We ran PBE0-D4//rev-vdW-DF2 on solid Ti(C11H21Si2)(C5H4SiMe3)Cl2 (C11H21Si2 has SMILES C[Si](C)(C)c1cc[c-]([Si](C)(C)C)c1, C5H4SiMe3 has SMILES C[Si](C)(C)c1cc[cH-]c1) (molecular crystal, SG P21/c, 4 f.u./primitive cell) (remark: the same calculation in rev-vdW-DF2 missed its lab check on differences between like compounds) and found that its static-lattice sublimation energy is 135.3 kJ/mol, its enthalpy of sublimation at 298 K, estimated as the static sublimation energy minus 2RT is 130.3 kJ/mol and its D4 dispersion contribution to the static sublimation energy is 143.0 kJ/mol.
When the sublimation Sn(Me)3(OH)(s) → Sn(Me)3(OH)(g) (chain structure, space group P21, an ordered model of a disordered crystal) is calculated with r2SCAN+rVV10//rev-vdW-DF2 (remark: the same calculation in rev-vdW-DF2 missed its lab check on differences between like compounds), the static-lattice sublimation energy is 106.7 kJ/mol and the ΔH_sub(298 K) is 98.8 kJ/mol.
We ran r2SCAN-D4//rev-vdW-DF2 on solid Co(hmds)(tmeda)(C4H14NSi2) (C4H14NSi2 has SMILES C[SiH](C)[N-][SiH](C)C) (molecular lattice, space group P21, primitive-cell Z = 2) (remark: the same calculation in rev-vdW-DF2 missed its lab check on differences between like compounds) and found that its static-lattice sublimation energy is 127.5 kJ/mol, its enthalpy of sublimation at 298 K, estimated as the static sublimation energy minus 2RT is 122.5 kJ/mol and its D4 dispersion contribution to the static sublimation energy is 86.4 kJ/mol.
When solid Mo(C9H14Si)2 (C9H14Si has SMILES C[Si](C)(C)c1ccccc1) (molecular crystal, space group P212121, 4 formula units per primitive cell, hypothetical packing copied from the Cr analogue) is calculated with r2SCAN-D4//rev-vdW-DF2 (remark: the same calculation in rev-vdW-DF2 missed its lab check on differences between like compounds), the static-lattice sublimation energy is 114.1 kJ/mol, the enthalpy of sublimation at 298 K, estimated as the static sublimation energy minus 2RT is 109.1 kJ/mol and the D4 dispersion contribution to the static sublimation energy is 80.9 kJ/mol.
We ran PBE0-D4//rev-vdW-DF2 on solid Ga(C8H14NO)Cl2 (C8H14NO has SMILES CC([O-])=CC(C)=NC(C)C) (molecular crystal, SG P21/c, 4 f.u./primitive cell) (remark: the same calculation in rev-vdW-DF2 missed its lab check on differences between like compounds) and found that its static-lattice sublimation energy is 112.5 kJ/mol, its enthalpy of sublimation at 298 K, estimated as the static sublimation energy minus 2RT is 107.6 kJ/mol and its D4 dispersion contribution to the static sublimation energy is 102.0 kJ/mol.
When the sublimation In(C4H7)3(s) → In(C4H7)3(g) (C4H7 has SMILES C=C([CH2-])C) (infinite chains, sp. gr. P21/c, primitive cell containing 4 f.u.) is calculated with r2SCAN+rVV10//rev-vdW-DF2 (remark: the same calculation in rev-vdW-DF2 missed its lab check on differences between like compounds), the static-lattice sublimation energy is 158.5 kJ/mol and the enthalpy of sublimation at 298 K, estimated as the static sublimation energy minus 2RT is 153.5 kJ/mol.
We ran r2SCAN+rVV10//rev-vdW-DF2 on solid Cu(C13H25N2)(C8H18Si2) (C13H25N2 has SMILES CC(=CC(C)=NCC(C)C)[N-]CC(C)C, C8H18Si2 has SMILES C[Si](C)(C)C#C[Si](C)(C)C) (molecular crystal, SG P-1, 2 f.u./primitive cell) (remark: the same calculation in rev-vdW-DF2 missed its lab check on differences between like compounds) and found that its static-lattice sublimation energy is 146.0 kJ/mol and its ΔH_sub(298 K) is 142.3 kJ/mol.
When solid Ru(C5H4Cl)(C5H5) (C5H4Cl has SMILES Clc1cc[cH-]c1) (molecular crystal, space group P21/c, 8 formula units per primitive cell, hypothetical packing copied from the Fe analogue, an ordered model of a disordered crystal) is calculated with r2SCAN-D4//rev-vdW-DF2 (remark: the same calculation in rev-vdW-DF2 missed its lab check on differences between like compounds), the static-lattice sublimation energy is 79.7 kJ/mol, the enthalpy of sublimation at 298 K, estimated as the static sublimation energy minus 2RT is 74.8 kJ/mol and the D4 dispersion contribution to the static sublimation energy is 50.9 kJ/mol.
When solid In(hfac)(Me)2 (molecular crystal in I41/a with Z = 8 in the primitive cell, ordered approximant of a disordered structure) is calculated with r2SCAN+rVV10//rev-vdW-DF2 (remark: the same calculation in rev-vdW-DF2 missed its lab check on differences between like compounds; the volume may be wrong, to judge by measurements; a free molecule has an imaginary mode), the static-lattice sublimation energy is 107.8 kJ/mol and the ΔH_sub(298 K) is 101.4 kJ/mol.
When the sublimation of solid VF5 to gaseous VF5 (chain structure, space group Pnma, 8 formula units per primitive cell) is calculated with r2SCAN+rVV10//rev-vdW-DF2 (remark: the same calculation in rev-vdW-DF2 missed its lab check on differences between like compounds), the static-lattice sublimation energy is 65.3 kJ/mol and the enthalpy of sublimation at 298 K, estimated as the static sublimation energy minus 2RT is 60.4 kJ/mol.
When solid Ga(C14H28NSi3)(Et)2 (C14H28NSi3 has SMILES C[Si](C)(C)[C-]([Si](C)(C)C)[Si](C)(C)c1ccccn1) (molecular solid in P-1, primitive cell of 2 formula units, assumed to pack like the corresponding aluminum compound) is calculated with rev-vdW-DF2 (remark: this method missed its lab check on differences between like compounds; this functional's sublimation energies depend on the pseudopotentials), the static-lattice sublimation energy is 135.8 kJ/mol, the enthalpy of sublimation at 298 K, estimated as the static sublimation energy minus 2RT is 130.8 kJ/mol, the E_coh (relative to isolated molecules at the in-crystal geometry) is 139.7 kJ/mol and the ΔE_relax (isolated molecule, crystal geometry → optimized geometry) is -3.9 kJ/mol.
We ran r2SCAN+rVV10//rev-vdW-DF2 on solid Ru(C5H4SiMe3)2 (C5H4SiMe3 has SMILES C[Si](C)(C)c1cc[cH-]c1) (molecular solid in P21/c, primitive cell of 2 formula units, assumed to pack like the corresponding iron compound) (remark: the same calculation in rev-vdW-DF2 missed its lab check on differences between like compounds) and found that its static-lattice sublimation energy is 128.9 kJ/mol and its enthalpy of sublimation at 298 K, estimated as the static sublimation energy minus 2RT is 124.0 kJ/mol.
We ran rev-vdW-DF2 on solid Zr(thd)3(NO3) (disordered molecular solid treated as ordered, P-1 symmetry, primitive cell of 2 formula units, packing assumed from the corresponding hafnium compound) (remark: this method missed its lab check on differences between like compounds; this functional's sublimation energies depend on the pseudopotentials) and found that its static-lattice sublimation energy is 171.4 kJ/mol, its enthalpy of sublimation at 298 K, estimated as the static sublimation energy minus 2RT is 166.4 kJ/mol, its E_coh (relative to isolated molecules at the in-crystal geometry) is 185.5 kJ/mol and its ΔE_relax (isolated molecule, crystal geometry → optimized geometry) is -14.2 kJ/mol.
When the sublimation Ga2(tBu)4(C2H6NO)2(s) → Ga2(tBu)4(C2H6NO)2(g) (C2H6NO has SMILES CN(C)[O-]) (molecular crystal, SG P-1, 2 f.u./primitive cell) is calculated with r2SCAN-D4//rev-vdW-DF2 (remark: the same calculation in rev-vdW-DF2 missed its lab check on differences between like compounds), the static-lattice sublimation energy is 133.5 kJ/mol, the enthalpy of sublimation at 298 K, estimated as the static sublimation energy minus 2RT is 128.5 kJ/mol and the D4 dispersion contribution to the static sublimation energy is 89.3 kJ/mol.
We ran r2SCAN+rVV10//rev-vdW-DF2 on the sublimation Cu2(C10H22N3)2(s) → Cu2(C10H22N3)2(g) (C10H22N3 has SMILES CC(C)N=C([N-]C(C)C)NC(C)C) (molecular crystal, SG C2/c, 2 f.u./primitive cell) (remark: the same calculation in rev-vdW-DF2 missed its lab check on differences between like compounds) and found that its static-lattice sublimation energy is 153.2 kJ/mol and its enthalpy of sublimation at 298 K, estimated as the static sublimation energy minus 2RT is 148.3 kJ/mol.
When solid Al(C11H24N3)3 (C11H24N3 has SMILES CCN(CC)C(=NC(C)C)[N-]C(C)C) (molecular crystal, space group C2/c, 2 formula units per primitive cell, hypothetical packing copied from the In analogue) is calculated with r2SCAN+rVV10//rev-vdW-DF2 (remark: the same calculation in rev-vdW-DF2 missed its lab check on differences between like compounds), the static-lattice sublimation energy is 169.1 kJ/mol and the enthalpy of sublimation at 298 K, estimated as the static sublimation energy minus 2RT is 164.1 kJ/mol.